Simulation summary

When MnFe2F8 (manganese iron fluoride) in I-42m is calculated with DFT-HSE06, the sizes of the largest moments within atomic spheres (Mn) is 4.20 μB and the sizes of the largest moments within atomic spheres (Fe) is 4.06 μB. When WMo2O8 (tungsten molybdenum oxide) in C2/m is calculated with DFT-HSE06, the sizes of the largest moments within atomic spheres (W) is 0.53 μB. We ran DFT-HSE06 on GdAg2CrO4 (gadolinium silver chromium oxide) in P-3m1 and found that its sizes of the largest moments within atomic spheres (Gd) is 6.84 μB and its sizes of the largest moments within atomic spheres (Cr) is 2.62 μB. When O8 Ru1 S2 Tl1 in C2/m is calculated with DFT-HSE06, the sizes of the largest moments within atomic spheres (Ru) is 0.65 μB. We ran DFT-HSE06 on Bi2NiOsO8 (bismuth nickel osmium oxide) in P-1 and found that its sizes of the largest moments within atomic spheres (Ni) is 1.59 μB. When AgCuCrF6 (silver copper chromium fluoride) in C2/c is calculated with DFT-HSE06, the sizes of the largest moments within atomic spheres (Cr) is 2.40 μB and the sizes of the largest moments within atomic spheres (Cu) is 0.83 μB. We ran DFT-HSE06 on Br1 Ge1 Mn1 O2 in P2_1/m and found that its sizes of the largest moments within atomic spheres (Mn) is 4.19 μB and its sizes of the largest moments within atomic spheres (Ge) is 0.11 μB. When Ba2VO3F in Pmmn is calculated with DFT-HSE06, the sizes of the largest moments within atomic spheres (V) is 1.43 μB. We ran DFT-HSE06 on Na4Mn2O5 in Fddd and found that its sizes of the largest moments within atomic spheres (Mn) is 3.26 μB. We ran DFT-HSE06 on NaLiUBr6 (sodium lithium uranium bromide) in P-31c and found that its sizes of the largest moments within atomic spheres (U) is 1.94 μB. We ran DFT-HSE06 on Zn2FeCr3O8 (zinc iron chromium oxide) in R-3m and found that its sizes of the largest moments within atomic spheres (Fe) is 4.04 μB and its sizes of the largest moments within atomic spheres (Cr) is 2.46 μB. When F6 Hg1 Sb1 in P4_2/mcm is calculated with DFT-HSE06, the sizes of the largest moments within atomic spheres (Hg) is 0.31 μB.